acid dissociation [Bi(C₆H₆O₇)(H₂O)₅]⁺(aq) ⇌ [Bi(C₆H₅O₇)(H₂O)₄](aq) + H₂O + H⁺(aq), ligand, in any protonation state: citrate by PBE0-D3(BJ)/SMD//B3LYP-D4 with 12 explicit outer waters (remark: the same calculation in ωB97M-V/SMD missed its lab check; the method's mean absolute error on like measurements is 2.2 log units) -> acidity constant pK_a at 25 °C -1.8
wurtzite GaN (P63mc), B on Ga's site next to Fe on Ga's site, charge 0, spin 5/2, about C1 symmetry, nucleus: Ga with 4 N at 1.94 to 1.95 Å, 3.17 Å from the atom with the most spin by HSE06 (remark: the isotropic part lacks core polarization) -> smallest-magnitude principal value of the ⁶⁹Ga hyperfine tensor 4.82 MHz, intermediate-magnitude principal value of the ⁶⁹Ga hyperfine tensor 5.57 MHz, largest-magnitude principal value of the ⁶⁹Ga hyperfine tensor 8.32 MHz
GaMe3 adsorbed on β-Si3N4(0001) with 6.0 Si-H and 6.0 NH per nm², coverage 0.67 per nm², intact by HSE06-D3//r2SCAN+rVV10 (remark: not checked against measurements) -> adsorption energy (negative if bound) -0.81 eV
interstitial H in amorphous In2O3 (in cells of 150 atoms), -1 charge, hydroxyl H on an O linked to In at 2.20, 2.25, 2.30 Å, next O at 1.72 Å from H by r2SCAN (remark: a learned potential made the glass; this method's wavenumbers just missed their lab check) -> harmonic vibrational frequency of the O-H stretch 3376 cm^-1, O-H bond length 0.981 Å, Bader net charge on hydrogen 0.60 e
amorphous In-Ga-Zn oxide (In:Ga:Zn = 3:1:1), O atom (of a hydroxyl; neighbours Ga at 2.07 Å (which has 5 O), Ga at 2.23 Å (6 O), In at 2.26 Å (6 O); H at 0.984 Å; 0.98 Å from the defect) at interstitial H (charge -1; as a hydroxyl; nearest metals Ga at 2.5 Å, In at 2.7 Å, Ga at 2.7 Å, In at 2.9 Å and Ga at 3.1 Å) by LAK on r2SCAN geometries (remark: such values missed their lab check; a learned potential made the glass; it may ionize in a larger cell; metals trap two of the electrons, and in HSE06 such forms are almost never as stable as charge +1; includes a lasting rearrangement of the glass) -> nuclear quadrupole coupling constant C_Q of ¹⁷O -6.27 MHz, quadrupole asymmetry parameter η 0.14
gaseous SO3, name: sulfur trioxide by binary-encounter-Bethe (BEB) theory on Hartree-Fock orbitals with an ωB97M-V threshold (remark: this method missed its lab check) -> peak value of the total electron ionisation cross-section Q_ion 5.69 Å²
amorphous oxide with a metal composition of In:Ga:Zn = 1:3:2, O atom (bonded to 1 In, 1 Ga and 2 Zn; 2.81 Å from the defect) at an O vacancy holding one H (charge +1; as H on metal; the missing O was bonded to 2 Ga and 1 Zn; nearest metals Ga at 1.8 Å, Ga at 1.9 Å, Zn at 2.2 Å, Ga at 2.9 Å and Zn at 3.4 Å) by r2SCAN (remark: such values missed their lab check; a learned potential made the glass) -> nuclear quadrupole coupling constant C_Q of ¹⁷O 3.50 MHz, quadrupole asymmetry parameter η 0.72
CoSi (P2₁3, cubic), B20 structure, shear plane (001), shear direction [100], other stress components held at zero by PBEsol (remark: not checked against measurements) -> engineering shear strain at peak shear stress 18.5 %
Si(CH₃)(OH)₂-NHSiH₃ + NH₄⁺/F⁻ (aqueous Si–N cleavage, SiCN cluster model), associative reaction path, 1 M etchant as a preformed complex, 3 added explicit waters by ωB97M-V/C-PCM//B3LYP-D4 (remark: this method missed its lab check) -> ΔG(separated reactants → product complex) at 25 °C -6.3 kJ/mol
Ru diffusion along the symmetrical [1-10] tilt boundary (Σ = 3, (111) boundary plane) in face-centred cubic Cu by r2SCAN (remark: this method missed its lab check) -> substitutional ruthenium energy relative to the most stable ruthenium state there 0.00 eV, energy of the Ru_Cu–v_Cu pair above the most favourable Ru configuration there 1.16 eV
zinc-blende GaP (F-43m, cubic), Pd_Ga center, charge 0, spin 3/2, about Td symmetry, nucleus: Pd with 4 P at 2.36 Å, part of the defect and with the most spin by DD-PBE0 on HSE06 geometries (remark: transition-metal guests' couplings missed their lab check; the ground state is unsure; the orbital term is left out, and may be large) -> b(¹⁰⁵Pd) [A∥ = a + 2b] 0.00 MHz
amorphous oxide with a metal composition of In:Ga:Zn = 3:2:1, In atom (bonded to 6 O; 3.31 Å from the defect) at interstitial H (charge +1; as a hydroxyl; nearest metals Ga at 2.5 Å, In at 2.6 Å, In at 2.8 Å, In at 3.1 Å and In at 3.3 Å) by HSE06 on r2SCAN geometries (remark: such values missed their lab check, which had only other elements; a learned potential made the glass; the sign means little, as η is near 1) -> ¹¹⁵In quadrupole coupling C_Q (eQV_zz/h) 240 MHz
amorphous In-Ga oxide (In:Ga = 2:1), O atom (bonded to 3 In; 3.15 Å from the defect) at an O vacancy holding two H (charge +2; as one H on metal and a hydroxyl; the missing O was bonded to 1 In and 2 Ga; nearest metals Ga at 2.0 Å, Ga at 2.1 Å, In at 2.4 Å, In at 3.0 Å and Ga at 3.7 Å) by r2SCAN (remark: not checked against measurements; a learned potential made the glass; without the cell's charged background, about 0.2 eV higher per unit of positive charge; with the core hole its sign may differ) -> initial-state O 1s binding energy relative to the average for oxygen in the defect-free film 0.26 eV, initial-state O 1s core-level binding energy shift relative to the same atom in the defect-free structure 0.05 eV
2×1-reconstructed diamond(001) surface, otherwise fully H-terminated, reaction SiH3* → SiH2* + H* (decomposition of an adsorbed fragment; the group's H moves to a surface C atom that is bonded to its site) at the two atoms of one dimer (C-SiH3 and bare C), surface supercell of 1.01 nm² by RPBE//r2SCAN+rVV10 (remark: not checked against measurements) -> reaction energy -0.58 eV
α-quartz SiO₂ (P3₂21, trigonal), V_O-C_O, net spin moment: 1 μB for charge -1, 0 μB for charge -2 by r2SCAN -> generalised configuration coordinate offset ΔQ between the -1 and -2 charge states 2.18 amu^½ Å, maximum ionic displacement between the -1 and -2 charge states 0.29 Å
α-Al₂O₃(0001) chlorinated to 5.1 terminal Cl and 5.1 bridging OH per nm², Al atom (in C4H10AlO; bonded to O and C, and to 3 O of the surface) of the adsorbed product of the step O-H* + AlMe2(OiPr) → O-AlMe(OiPr)* + CH4, adsorbate coverage of 0.73 per nm² by PBEsol ΔSCF on r2SCAN+rVV10 geometries (remark: not checked against measurements; the product may have lower forms) -> Al 2p3/2 XPS chemical shift with respect to Al bound to O and 2 C in gas-phase dimethylaluminium isopropoxide 1.53 eV
fluorine interstitial (F_i) in low-density amorphous InGaZnO₄, density 5.24 g/cc, site mean by HSE06 + transition-state theory with r2SCAN prefactors (remark: a learned potential made the glass; not checked against measurements; a lower hop is often missed; one hop doesn't show how mobile it is) -> decimal logarithm of the per-second rate for F hopping to another site over the lowest barrier, charge -1, at 100 °C 0.4, decimal logarithm of the per-second rate for F hopping to another site over the lowest barrier, charge -1, at 250 °C 3.9, decimal logarithm of the per-second rate for F hopping to another site over the lowest barrier, charge -1, at 400 °C 5.8
InAs (110) surface, otherwise clean, reaction PH2* → PH* + H* (decomposition of an adsorbed fragment; the group's H moves to a surface As atom that is three or more bonds from its site) at two bonded surface atoms (In-PH2 and As-H), surface supercell of 1.57 nm² by RPBE//r2SCAN+rVV10 (remark: not checked against measurements; the surface rearranged as it relaxed) -> reaction energy 1.17 eV
rutile TiO2 (P42/mnm), vacancy of O, net spin 0 μB at charge +2 and 1 μB at charge +1 by HISS (remark: depends on the cell's size; such values missed their lab check) -> vertical optical transition energy for electron ionization at q = +1 1.92 eV
rhombohedral AlLaO₃, Ti_Al center by r2SCAN with HSE06 band edges (remark: a charge may not be stable; a further charge may be stable; this method missed its lab check) -> lowest thermodynamically stable charge state -1 e
2H-WSe2 (P63/mmc), Cl on Se's site next to Mo on W's site, 2H polytype, at the measured lattice, charge +1, Cs symmetry by HSE06 -> average distance between the defect Cl atom and 2 neighboring W atoms 2.447 Å
monoclinic ZrO2 (P21/c), Mg on Zr's site next to Si on Zr's site, charge -2, C1 symmetry, local vibrational mode: the 3rd highest of 3, mainly a stretch of O-Si by r2SCAN (remark: its lab check passed, but had no case like this; the structure may be metastable in r2SCAN) -> harmonic wavenumber ν̃ 874 cm^-1, harmonic vibrational frequency with silicon-30 substituted for the defect's silicon-28 atom 868 cm^-1, ω_harm (¹⁶O→¹⁸O, one O at 1.65 Å from defect Si) 846 cm^-1
Cr₃Si (Pm-3n, cubic), randomly distributed substitutional Si on Cr sites, orientational average without atomic motion, starting from ferromagnetic order, defects on 8% of chromium positions or 6.2 out of 100 sites in the crystal by LDA + Kubo-Greenwood on PBEsol geometries -> residual electrical resistivity of the up-spin subband alone (initial moments taken as spin up) 150 μΩ·cm, spin-resolved residual resistivity for spin opposite to the starting magnetization 150 μΩ·cm
substitutional O on the N site near the interface of Al₂SiO₅ on GaN(0001), depth 4.1 Å in the GaN, Ga-polar (0001) face against Al₂SiO₅, interface 1 by HSE06 (remark: one site in one model; shallow levels aren't counted) -> sole stable charge state within the GaN band gap 1 e
beta-Ga2O3 (C2/m), S on O's site next to a vacancy of O, in its lowest form at each charge by r2SCAN (remark: not checked against measurements) -> relaxation volume in charge state +2 with the Fermi level at the valence band maximum 15.2 Å^3, relaxation volume in charge state +2 with the Fermi level at the conduction band minimum 29.6 Å^3, formation energy shift per percent of tensile biaxial (001) strain, q = +2, at EF = EV -145 meV/%, dE_f/dε (uniaxial stress ∥ [100], tensile ε > 0, q = +2, EF = E_VBM) 20 meV/%
rutile GeO₂, Agᵢ center by G0W0 from r2SCAN + r2SCAN relaxation energies (remark: a lower state may be missing; less sure for a partly filled d or f shell; an unsure finite-size correction; the host's gap may be too narrow; not converged with the cell's size; not checked against measurements) -> (2+/3+) CTL above the VBM 0.76 eV
cassiterite (SnO₂), Se_O center, neutral charge state, relaxed off-site Se configuration by r2SCAN -> distance r(Se–Sn) to the nearest Sn (counting atoms neighbouring Se or its initial position) 2.38 Å, radial force constant for the shortest Se–Sn contact (counting Sn atoms neighbouring Se or its unrelaxed site) 15.3 eV/Å², d(Se–Sn) for the 2nd–3rd closest Sn neighboring Se or its starting site 2.43 Å, longitudinal force constant between Se and each of the 2nd to 3rd nearest Sn atoms neighboring it or its starting site 12.7 eV/Å², distance r(Se–O) to the nearest O (counting atoms neighbouring Se or its initial position) 2.88 Å, radial force constant for the shortest Se–O contact (counting O atoms neighbouring Se or its unrelaxed site) 3.5 eV/Å²
amorphous oxide with a metal composition of In:Ga:Zn = 1:3:6, Zn atom (neighbours O at 1.86, 1.92, 1.98 and 1.99 Å; nearest metal Zn at 2.98 Å; 2.44 Å from the defect) at interstitial H (charge +1; as a hydroxyl; nearest metals Zn at 2.4 Å, Zn at 2.4 Å, Zn at 2.5 Å, Ga at 2.6 Å and Zn at 2.6 Å) by HSE06 ΔSCF on r2SCAN geometries (remark: not checked against measurements; a learned potential made the glass; without the cell's charged background, about 0.2 eV higher per unit of positive charge) -> EB(Zn 2p) − ⟨EB(Zn 2p, defect-free film)⟩ -0.27 eV
amorphous indium-gallium oxide (1:1 In:Ga), O atom (neighbours Ga at 1.96 Å (which has 5 O), In at 2.11 Å (6 O), In at 2.19 Å (6 O), In at 2.27 Å (5 O); 2.09 Å from the defect) at an O vacancy (charge 0; the missing O was bonded to 2 In and 2 Ga; nearest metals Ga at 1.3 Å, In at 1.9 Å, In at 2.2 Å, Ga at 2.6 Å and Ga at 3.6 Å) by r2SCAN with a full core hole (remark: such values missed their lab check; a learned potential made the glass) -> E_onset(with defect) − E_onset(without defect) for the same atom's O K-edge absorption -0.28 eV, O K-edge XANES centroid shift (same atom, with defect minus without) -0.06 eV
the aqueous cleavage of the Si-O bond of Si(CH2OH)(OH)2-OSiH3 (a cluster model of a low-k film or a silane's monolayer) by OH⁻, 3 further explicit waters, etchant at 1 mol/L, associative path by ωB97M-V/C-PCM//B3LYP-D4 (remark: this method missed its lab check; the change with temperature is unreliable) -> lg(k/s⁻¹) per bond from Eyring theory at 80 °C and c(etchant) = 1 mol/L 5.7
gas-phase proton-transfer reaction MoBr₄ + CH₃OH → Mo(CH₃O)Br₃ + HBr by ωB97M-V//ωB97X-D3(BJ) (remark: this method missed its lab check on transition metals' reaction enthalpies) -> enthalpy change of the reaction at 298 K 13.3 kJ/mol, reaction free energy ΔG at 100 °C and 1 bar 9.1 kJ/mol, reaction free energy ΔG at 200 °C and 1 bar 8.1 kJ/mol, reaction free energy ΔG at 300 °C and 1 bar 7.0 kJ/mol, reaction free energy ΔG at 400 °C and 1 bar 5.9 kJ/mol
the aqueous cleavage of the Si-Si bond of SiH(SiH3)(OH)-SiH3 (a cluster model of silicon) by F⁻ with NH4⁺, 3 further explicit waters, etchant at 1 mol/L, its parts already together, an alternative to the lowest path found, associative path by ωB97M-V/SMD//B3LYP-D4 (remark: this method missed its lab check) -> Gibbs free energy barrier at 25 °C (largest rise from the reactants or any preceding minimum) 62.7 kJ/mol